Task: estimate the LAK on r²SCAN geometries result for a Ga atom (bonded to 4 O; 3.77 Å from the defect) at interstitial H (charge +1; as a hydroxyl; nearest metals Zn at 2.4 Å, Ga at 2.6 Å, Ga at 2.6 Å, Zn at 2.8 Å and Zn at 2.8 Å) in a-Ga-Zn-O (cation ratio Ga:Zn = 5:1) (remark: such values missed their lab check; a learned potential made the glass).
Answer: nuclear quadrupole coupling constant C_Q of ⁷¹Ga 26.0 MHz

Task: estimate the r²SCAN+rVV10 result for a neutral Ga atom on Si's site in H-terminated 4H-SiC(0001) (0.98 nm² supercell).
Answer: mean length of the Ga atom's bonds to the host (in the top atomic layer) 2.04 Å and mean length of the Ga atom's bonds to the host (in the top atomic layer, without that site's H) 2.42 Å

Task: estimate the rev-vdW-DF2 result for the band of the torsion of CH3 bonded to N (one mode per cell) at the reacting site after the step N-H* + Hf(NEtMe)4 → N-Hf(NEtMe)3* + HNEtMe on NH2-functionalized (101) face of α-cristobalite SiO2 (4.9 groups/nm²) (cell area 1.6 nm²) (remark: such values missed their lab check in r2SCAN+rVV10; one of several forms of this termination; the product may have lower forms).
Answer: band position (harmonic approximation) 293 cm-1

Q: What does ωB97M-V/SMD//B3LYP-D4 give for the attack of H3PO4(aq) that breaks the Si–N bond of Si(NH2)F2-NH2 (a cluster representing silicon nitride) (with 3 extra explicit water molecules and 1 M etchant, via an associative route) (remark: this method missed its lab check; the change with temperature is unreliable; ωB97M-V's Si-N barriers are far below those from measured etch rates)?
A: The Gibbs free energy barrier at 80 °C (largest rise from the reactants or any preceding minimum) is 53.7 kJ/mol, the log10 of the pseudo-first-order Eyring rate constant per bond in s⁻¹ at 80 °C and 1 mol/L etchant is 4.9, the Gibbs free energy barrier at 160 °C (largest rise from the reactants or any preceding minimum) is 54.2 kJ/mol and the log10 of the pseudo-first-order Eyring rate constant per bond in s⁻¹ at 160 °C and 1 mol/L etchant is 6.4.

Task: estimate the LDA result for ferroelectric orthorhombic (Pca2_1) HfO2 with 1.56% uncompensated oxygen vacancies (per O site) (unstressed Hf32O63 supercell, single-domain, long axis labelled 1, positive 3 along the polarization relative to the fluorite parent phase) (remark: not checked against measurements).
Answer: d33 piezoelectric coefficient -3.1 pm/V, d31 piezoelectric coefficient -1.1 pm/V, d32 piezoelectric coefficient -1.8 pm/V, d15 piezoelectric coefficient -1.5 pm/V, d24 piezoelectric coefficient 7.4 pm/V and effective thin-film piezoelectric constant d33,f, clamped in plane, along c -4.15 pm/V

Q: What does PBE0-D3(BJ)//ωB97X-D3(BJ) give for gaseous Rh(MeCp)2⁻ (triplet, anion of: bis(methylcyclopentadienyl)rhodium) (remark: a ground state's spin is unsure)?
A: The singlet–triplet electronic energy gap (ES − ET) is 0.06 eV.

Q: What does harmonic transition-state theory on rev-vdW-DF2 give for MoO2Cl2* + Si* → MoO2Cl* + SiCl* on Mo(110) (16.9 Si/nm² precoverage) (surface cell area 1.12 nm²) (remark: this method missed its lab check on clean surfaces' barriers; the surface itself rearranges)?
A: The log10 of the reverse rate constant in s⁻¹ at 300 °C, per site at unit coverages is -1.5.

Q: What does ωB97M-V//ωB97X-D3(BJ) give for the gas-phase dissociation of the loosely bound AlCl2(OH2)⁻ complex into AlCl2⁻ and H2O (remark: not checked against measurements)?
A: The dissociation energy at 0 K is 0.44 eV.

Task: estimate the r2SCAN result for an O atom (bonded to 1 In, 1 Ga and 2 Zn at 1.86 to 2.16 Å) in amorphous In-Ga-Zn oxide (In:Ga:Zn = 2:2:1) (defect-free, quenched sample 8) (remark: such values missed their lab check; a learned potential made the glass).
Answer: ¹⁷O NMR quadrupolar coupling parameter C_Q 2.77 MHz and EFG asymmetry parameter η 0.76

Q: What does HSE06 give for a Hf atom (bonded to 6 O at 2.05 to 2.22 Å; 3.9 Å into the amorphous HfO2 from the SiO2/HfO2 interface nearest the channel's upper face) in a stack of HfO2/SiO2 on Si(001) (model 2) (remark: one small model of the interface)?
A: The ground-state intrinsic atomic orbital charge q_IAO of Hf is 1.51 e.

Task: estimate the r²SCAN+rVV10 result for the reaction SiH3CH3(g) + H* → SiH2CH3* + H2(g) (exchange with a surface group; the two bonds swap partners) at a surface Ge atom next to Si on H-terminated Si(001)-(2×1) (2.36 nm² supercell) (remark: not checked against measurements).
Answer: energy change on reactant adsorption (adsorbed minus separated) -0.25 eV and reaction energy from separated reactants to separated products -0.34 eV

Task: estimate the r²SCAN-D4//ωB97X-D3(BJ) result for gaseous Ti(NH2)3 (name: triamidotitanium) (remark: not checked against measurements).
Answer: vertical ionization energy 6.30 eV and first adiabatic ionization energy 6.19 eV

Task: estimate the r2SCAN result for Ta substituting for Rh at the Σ5 (310)[001] symmetric tilt grain boundary in CsCl-type RhAl (one solute atom per 0.84 nm²) (remark: not checked against measurements).
Answer: energy of the solute at its most stable segregation site minus that on a substitutional site in bulk RhAl -1.99 eV

Q: What does DD-PBE0 on HSE06 geometries give for Al on Si's site next to Pt on Si's site in diamond cubic Si in Fd-3m (charge 0, spin 1/2, about C1 symmetry, nucleus: Si with 3 Si at 2.34 to 2.36 Å and 1 Al at 2.43 Å, 6.07 Å from the atom with the most spin)?
A: The Voronoi spin population of the atom is 0.044 electrons.

Q: What does HSE06 on r²SCAN geometries give for an O atom (bonded to 1 In, 1 Ga and 1 Zn at 1.81 to 2.14 Å) in amorphous In-Ga-Zn oxide (In:Ga:Zn = 3:1:2) (defect-free, quenched sample 3) (remark: such values missed their lab check; a learned potential made the glass)?
A: The ¹⁷O NMR quadrupolar coupling parameter C_Q is 5.23 MHz.

Q: What does harmonic transition-state theory on RPBE//rev-vdW-DF2 give for the reaction SiH2N(CH3)2* → SiHN(CH3)2* + H* on Ru/Si-terminated CsCl-type RuSi(110)?
A: The log10(kf/s⁻¹) at 200 °C is 8.8, the log10(kf/s⁻¹) at 300 °C is 9.7, the log10(kf/s⁻¹) at 400 °C is 10.3 and the log10 of the reverse rate constant in s⁻¹ at 300 °C, per site at unit coverages is 10.4.